Q: What does LAK on r²SCAN geometries give for an O atom (bonded to 1 In, 1 Ga and 1 Zn; 2.55 Å from the defect) at interstitial H (charge -1; as H on metal; nearest metals Ga at 1.5 Å, Zn at 2.3 Å, Ga at 2.5 Å, Ga at 2.9 Å and Zn at 3.0 Å) in amorphous InGaZnO4 (remark: such values missed their lab check; a learned potential made the glass; the structure isn't a minimum in HSE06; usually not the lowest form at this charge)?
A: The quadrupole coupling C_Q of ¹⁷O is 4.70 MHz.